the Cr4N(110) surface [Fdd2] (9.4 Å film) was studied in DFT-LDA, where its near-Fermi-level density of states (DOS, window half-width ≈ 0.2 eV) equals 0.968 states/eV per atom.

A thin (001)-oriented layer of Cu3Sn (about 10 Å thick, with In for the outermost Sn) was studied in HSE06 hybrid DFT, where its near-Fermi-level density of states (DOS, window half-width ≈ 0.2 eV) equals 0.246 states/eV per atom.

Within HISS, the (110) surface of Fe2PtPd [P4/mmm] (7.6 Å film) (remark: doubtful: the run may have ended in a false, metastable or unconverged electronic or spin state) is found to have a near-Fermi-level density of states (DOS, window half-width ≈ 0.2 eV) of 0.256 states/eV per atom, a spin polarisation in the vicinity of the Fermi level of -28.93 % and a maximum local spin moment of 3.590 μ_B.

Within r2SCAN meta-GGA, the (0001) surface of Ca2IrZn6 [P-3m1] (11.9 Å film) (remark: doubtful) is found to have a near-Fermi-level density of states (DOS, window half-width ≈ 0.2 eV) of 0.439 states/eV per atom.

Within HSE06 hybrid DFT, the Hf3TiPd2(110) surface [P4mm] (6.8 Å film) is found to have a near-Fermi-level density of states (DOS, window half-width ≈ 0.2 eV) of 0.557 states/eV per atom.

Within HSEsol, the MgHf4Zn(101) surface [P4/mmm] (12.2 Å film) is found to have a near-Fermi-level density of states (DOS, window half-width ≈ 0.2 eV) of 0.560 states/eV per atom.

A sheet of TiCr3Te8 [R-3m] (1 layer) was studied in DFT-LDA, where its near-Fermi-level density of states (DOS, window half-width ≈ 0.2 eV) equals 0.518 states/eV per atom, its spin polarisation in the vicinity of the Fermi level equals 54.74 % and its maximum local spin moment equals 2.679 μ_B.

Within EV93, the WSi2C3(100) surface [Imm2] (9.1 Å film) is found to have a near-Fermi-level density of states (DOS, window half-width ≈ 0.2 eV) of 0.277 states/eV per atom.

the WSb2S(110) surface [C2/m] (6.3 Å film) was studied in r2SCAN meta-GGA, where its near-Fermi-level density of states (DOS, window half-width ≈ 0.2 eV) equals 0.344 states/eV per atom.

the Ru2Co3(100) surface [C2/m] (7.2 Å film) was studied in mBEEF, where its near-Fermi-level density of states (DOS, window half-width ≈ 0.2 eV) equals 0.905 states/eV per atom, its spin polarisation in the vicinity of the Fermi level equals -3.46 % and its maximum local spin moment equals 2.022 μ_B.

Within MS0, LaIrGe2Si [I4mm] is found to have a near-Fermi-level density of states (DOS, window half-width ≈ 0.2 eV) of 0.314 states/eV per atom.

A (100) film of W3MoC4 (about 7 Å thick ({11-20} on the underlying hexagonal axes), with Nb for the outermost Mo) was studied in DFT-LDA (remark: doubtful), where its near-Fermi-level density of states (DOS, window half-width ≈ 0.2 eV) equals 0.459 states/eV per atom.

the Ag7Al3(100) surface [P-1] (7.8 Å film) was studied in N12 (remark: doubtful), where its near-Fermi-level density of states (DOS, window half-width ≈ 0.2 eV) equals 0.270 states/eV per atom.

Within HISS, the (100) surface of PdAg8 [I4/mmm] (8.6 Å film) is found to have a near-Fermi-level density of states (DOS, window half-width ≈ 0.2 eV) of 0.264 states/eV per atom.

Within HISS, the CrGe(10-10) surface [P6/mmm] (18.6 Å film) is found to have a near-Fermi-level density of states (DOS, window half-width ≈ 0.2 eV) of 0.351 states/eV per atom.

the Ni7GaAs2(100) surface [I4/mmm] (7.2 Å film) was studied in DFT-LDA (remark: doubtful: the cells may differ in a second way, such as a distortion that only some of them made, so their differences needn't come from the stated change), where its near-Fermi-level density of states (DOS, window half-width ≈ 0.2 eV) equals 0.918 states/eV per atom.